Computed values

| Crystal | Space group | System | Method | Remark | Result |
|---|---|---|---|---|---|
| Al1 Cd2 Pt5 Si7 | No. 44 | He in an interstitial position (He_i) | r²SCAN | - | binding energy of one added He atom -1.01 eV; volume that one added He atom takes up 3.1 Å³; change of the cell's net moment with one He atom added 0.00 μB |
| Hf4 N8 Sc2 Ta1 | No. 139 | He in an interstitial position (He_i) | r²SCAN | - | binding energy of one added He atom -0.68 eV; volume that one added He atom takes up 1.6 Å³; change of the cell's net moment with one He atom added 0.00 μB |
| hafnium disilicide | No. 63 | He in an interstitial position (He_i) | r²SCAN | - | binding energy of one added He atom -1.42 eV; volume that one added He atom takes up 4.9 Å³; change of the cell's net moment with one He atom added 0.00 μB |
| GeSi2N4 | P21/m | interstitial He | r²SCAN | - | binding energy of one added He atom -0.39 eV; volume that one added He atom takes up 0.6 Å³; change of the cell's net moment with one He atom added 0.00 μB |
| Ni2RhGe3 | Cmmm | interstitial He | r²SCAN | in a cell of 12 atoms | binding energy of one added He atom -0.55 eV; volume that one added He atom takes up 1.5 Å³ |
| Zr3N4 | I4132 | interstitial He | r²SCAN | - | binding energy of one added He atom -0.59 eV; volume that one added He atom takes up 1.8 Å³; change of the cell's net moment with one He atom added 0.00 μB |
| ScZr3N5 | Cm | interstitial He | r²SCAN | in a cell of 18 atoms | binding energy of one added He atom -0.69 eV; volume that one added He atom takes up 1.8 Å³ |
| YNb3O6 | P6322 | interstitial He | r²SCAN | in a cell of 20 atoms | binding energy of one added He atom -0.44 eV; volume that one added He atom takes up 2.1 Å³ |
| C1 Ga2 Ta4 | No. 55 | He in an interstitial position (He_i) | r²SCAN | - | binding energy of one added He atom -2.83 eV; volume that one added He atom takes up 3.9 Å³; change of the cell's net moment with one He atom added 0.00 μB |
| As4 Pt4 Zr3 | No. 215 | He in an interstitial position (He_i) | r²SCAN | in a cell of 22 atoms | binding energy of one added He atom -0.55 eV; volume that one added He atom takes up 2.9 Å³ |
| Ge2 S8 Sc8 Th1 | No. 63 | He in an interstitial position (He_i) | r²SCAN | - | binding energy of one added He atom -1.51 eV; volume that one added He atom takes up 7.1 Å³; change of the cell's net moment with one He atom added 0.00 μB |
| Ti2AlC MAX phase | P63/mmc | interstitial He | r²SCAN | - | binding energy of one added He atom -2.66 eV; volume that one added He atom takes up 6.0 Å³; change of the cell's net moment with one He atom added 0.00 μB |
| Al1 Pd1 Ru1 Si1 | No. 123 | He in an interstitial position (He_i) | r²SCAN | - | binding energy of one added He atom -0.32 eV; volume that one added He atom takes up 1.3 Å³; change of the cell's net moment with one He atom added 0.00 μB |
| Ba1 Hf6 N9 | No. 148 | He in an interstitial position (He_i) | r²SCAN | - | binding energy of one added He atom -0.08 eV; volume that one added He atom takes up 0.8 Å³; change of the cell's net moment with one He atom added 0.00 μB |
| Hf2 N9 Ta6 | No. 38 | He in an interstitial position (He_i) | r²SCAN | - | binding energy of one added He atom -0.39 eV; volume that one added He atom takes up 1.1 Å³; change of the cell's net moment with one He atom added 0.00 μB |
| Lu2WO6 | P42/mnm | interstitial He | r²SCAN | - | binding energy of one added He atom -1.00 eV; volume that one added He atom takes up 0.4 Å³; change of the cell's net moment with one He atom added 0.00 μB |